formula	space group	case	theory	remark	top optical phonon [cm-1]
ordered Hg0.6Zn0.4Te	I-4m2, No. 119	under uniaxial strain of +2.4% in the [001] direction, other dimensions fixed	PET-OMAD-S+D3(BJ) (machine-learned potential)	without LO-TO splitting	187
Cd4SSe2Te	R3m, No. 160	biaxially strained by -1% in the (10-10) plane	MACE-MPA-0 (machine-learned potential)	without LO-TO splitting	250
SnCdLi2S4	I-42m, No. 121	biaxially strained by -3% in the (001) plane	DFT (r2SCAN)	without LO-TO splitting	377
NbFr2SeCl5	I4mm, No. 107	under uniaxial strain of -3% in the [001] direction	DFT (r2SCAN)	without LO-TO splitting	342
In3ZnAsTe4	P1, No. 1	-	HISS	without LO-TO splitting	227
Cu2MgBa	R-3m, No. 166	constrained to the BaMgAu2 lattice	hybrid DFT (HSE06)	without LO-TO splitting	225
ordered Ga0.75Al0.25N	I-42m, No. 121	under uniaxial strain of -4.5% in the [001] direction, other dimensions fixed	GFN1-xTB (tight binding)	without LO-TO splitting	547
SnIn2MgAs4	I-42m, No. 121	biaxially strained by +1% in the (001) plane	DFT-PBEsol	without LO-TO splitting	279
Ga2AgPd2	P-3m1, No. 164	-	DFT (r2SCAN)	without LO-TO splitting	221
NiGeN2	P6_3/mmc, No. 194	-	DFT (r2SCAN)	without LO-TO splitting	718
Mg4PbSeTe4	I4/mmm, No. 139	under an applied pressure of 4 GPa	DFT (r2SCAN)	without LO-TO splitting	242
Sc2AsTe	P6_3/mmc, No. 194	-	optB88-vdW	without LO-TO splitting	262